First-principles data

## rhombohedral BiSb₃Te₆ (space group R3m, No. 160)
strained cells' levels (r²SCAN, without spin-orbit coupling) results
electron deformation potential: 3.1 eV

## CdGaSbTe (space group R3m)
strained cells' levels (r²SCAN, without spin-orbit coupling) results
electron deformation potential: 6.4 eV

## 1T-zirconium diselenide (space group P-3m1, No. 164), temperature: 900, bands: hse06, carriers: electrons, doping: 19
strained cells' levels (r²SCAN, without spin-orbit coupling) results
electron deformation potential: 2.9 eV

## monoclinic ordered Mg₀.₈Zn₀.₂Se (space group P2₁, No. 4), temperature: 900, bands: hse06, carriers: electrons, doping: 19
strained cells' levels (r²SCAN, without spin-orbit coupling) results
electron deformation potential: 3.8 eV

## orthorhombic ordered SnSe₀.₅S₀.₅ (space group Pmc2₁, No. 26), temperature: 600, bands: hse06, carriers: electrons, doping: 19
strained cells' levels (r²SCAN, without spin-orbit coupling) results
electron deformation potential: 2.3 eV

## LaGaSe2 (space group Pm)
strained cells' levels (r²SCAN, without spin-orbit coupling) results
electron deformation potential: 2.1 eV

## rhombohedral TlBiSe₂ (thallium bismuth selenide) (space group R-3m, No. 166)
strained cells' levels (r²SCAN, without spin-orbit coupling) results
electron deformation potential: 3.9 eV

## Na2CuAs (space group Cmcm)
strained cells' levels (r²SCAN, without spin-orbit coupling) results
electron deformation potential: 2.1 eV

## corundum-type indium sulphide
strained cells' levels (r²SCAN, without spin-orbit coupling) results
electron deformation potential: 7.8 eV

## CaGa2S4 (space group Cccm)
strained cells' levels (r²SCAN, without spin-orbit coupling) results
electron deformation potential: 1.5 eV

## trigonal Na₂SO₃ (sodium sulphite) (space group P-3, No. 147)
strained cells' levels (r²SCAN, without spin-orbit coupling) results
electron deformation potential: 0.6 eV

## tetragonal ordered Cd₀.₅Zn₀.₅GeP₂ (space group I-4, No. 82)
strained cells' levels (r²SCAN, without spin-orbit coupling) results
electron deformation potential: 4.1 eV

## cubic ordered Hg₀.₂₅Cd₀.₇₅Se (space group P-43m, No. 215)
strained cells' levels (r²SCAN, without spin-orbit coupling) results
electron deformation potential: 4.2 eV

## cubic Hf₃Ni₃Sb₄ (space group I-43d, No. 220)
strained cells' levels (r²SCAN, without spin-orbit coupling) results
electron deformation potential: 0.9 eV

## tetragonal ordered MgGe₀.₅Si₀.₅P₂ (space group I-4, No. 82)
strained cells' levels (r²SCAN, without spin-orbit coupling) results
electron deformation potential: 2.4 eV

## tetragonal ordered ZnTe₀.₅Se₀.₅ (space group I-42d, No. 122)
strained cells' levels (r²SCAN, without spin-orbit coupling) results
electron deformation potential: 6.7 eV

## tetragonal Ag₂MgSiTe₄ (space group I-42m, No. 121)
strained cells' levels (r²SCAN, without spin-orbit coupling) results
electron deformation potential: 4.1 eV

## Sr2CaP2 (space group Cmc21)
strained cells' levels (r²SCAN, without spin-orbit coupling) results
electron deformation potential: 3.7 eV

## monoclinic Zn₃In₂Te₆ (space group C2, No. 5), temperature: 900, bands: hse06, carriers: electrons, doping: 19
strained cells' levels (r²SCAN, without spin-orbit coupling) results
electron deformation potential: 4.0 eV

## Cd4BeIn2Te8 (space group I-4m2), temperature: 300, bands: hse06, carriers: electrons, doping: 19
strained cells' levels (r²SCAN, without spin-orbit coupling) results
electron deformation potential: 2.7 eV

## CuCd2AlTe4 (space group I-42m)
strained cells' levels (r²SCAN, without spin-orbit coupling) results
electron deformation potential: 6.4 eV

## orthorhombic Na₂SiSe₃ (space group Cmc2₁, No. 36)
strained cells' levels (r²SCAN, without spin-orbit coupling) results
electron deformation potential: 0.8 eV

## Y2TeS2 (space group Immm)
strained cells' levels (r²SCAN, without spin-orbit coupling) results
electron deformation potential: 3.9 eV

## cubic distrontium silicide, temperature: 900, bands: hse06, carriers: electrons, doping: 19
strained cells' levels (r²SCAN, without spin-orbit coupling) results
electron deformation potential: 3.4 eV

## monoclinic Sr₄Cu₂O₇ (space group C2/m, No. 12), temperature: 900, bands: hse06, carriers: electrons, doping: 19
strained cells' levels (r²SCAN, without spin-orbit coupling) results
electron deformation potential: 1.4 eV

## rhombohedral CdAlSbS (space group R3m, No. 160)
strained cells' levels (r²SCAN, without spin-orbit coupling) results
electron deformation potential: 2.6 eV

## Ba3(AsO4)2 (space group R-3m)
strained cells' levels (r²SCAN, without spin-orbit coupling) results
electron deformation potential: 3.4 eV

## cubic BeTe (beryllium telluride) (space group F-43m, No. 216), temperature: 600, bands: hse06, carriers: electrons, doping: 19
strained cells' levels (r²SCAN, without spin-orbit coupling) results
electron deformation potential: 2.8 eV

## PbAl2Te4 (space group P4/nbm)
strained cells' levels (r²SCAN, without spin-orbit coupling) results
electron deformation potential: 2.0 eV

## monoclinic CdGeO₃ (cadmium metagermanate) (space group C2/c, No. 15)
strained cells' levels (r²SCAN, without spin-orbit coupling) results
electron deformation potential: 4.2 eV

## lambda-lanthanum borate
strained cells' levels (r²SCAN, without spin-orbit coupling) results
electron deformation potential: 3.9 eV

## kesterite Cu₂ZnSiTe₄, temperature: 600, bands: hse06, carriers: electrons, doping: 19
strained cells' levels (r²SCAN, without spin-orbit coupling) results
electron deformation potential: 4.0 eV